First-principles data

Calculations on an O atom (bonded to 1 In and 2 Ga; 3.45 Å from the defect) at an O vacancy holding one H (charge +1; as H on metal; the missing O was bonded to 1 In, 2 Ga and 1 Zn; nearest metals Ga at 1.8 Å, Zn at 2.1 Å, Ga at 2.3 Å, In at 2.4 Å and Ga at 3.5 Å) in a-InGaZnO (In:Ga:Zn = 1:4:1) with LAK on r2SCAN geometries (remark: such values missed their lab check; a learned potential made the glass) yield a quadrupole coupling C_Q of ¹⁷O of 4.86 MHz. Calculations on an O atom (bonded to 3 In and 1 Zn at 1.96 to 2.24 Å) in a-InGaZnO (In:Ga:Zn = 3:2:1) (non-defective cell, melt-quench realization 6) with LAK on r2SCAN geometries (remark: such values missed their lab check; a learned potential made the glass) yield a quadrupole coupling C_Q of ¹⁷O of -1.90 MHz.